Calculated properties

* TiN(111), with a full layer of O in the places of the next N, and H on one O in three, surface Ti atom (bonded to 2 O and 3 N, and to O of the adsorbate; 1.2 Å below the adsorbate-free surface's top heavy atom; one of 2 alike) beside reacted O3 (split into O (on Ti) and O2 (on Ti)), coverage 1.08 per nm²: r²SCAN ΔSCF on r²SCAN+rVV10 geometries (remark: its lab check passed, but had no case like this; an idealized termination; other products may be lower) ΔBE(Ti 2p3/2) vs. the substrate peak 0.38 eV, initial-state contribution to the Ti 2p3/2 core-level shift relative to the substrate peak 0.44 eV, relaxation contribution to the Ti 2p3/2 chemical shift with respect to the substrate peak -0.06 eV